Computed values

The (11-20) surface of LaPdP (space group P63/mmc) (6.3 Å film) was studied in SG4, where its density of states within about 0.2 eV of the Fermi energy equals 0.197 states/eV per atom.
Within SevenNet-l3i5 (machine-learned potential), a neutral Se-on-S antisite in Pb2CdSSe2 (space group Imm2) (30-atom cell, from the pure elements) is found to have a formation enthalpy of -0.05 eV.
The (110) surface of ZrRuIrAl (space group F-43m) (4.4 Å film) was studied in DFT-r2SCAN, where its calculated E_gap equals 0.00 eV.
Within DFT-PBEsol, CsRbLi2Cd2Te4 (space group C222) is found to have a calculated E_gap of 1.48 eV.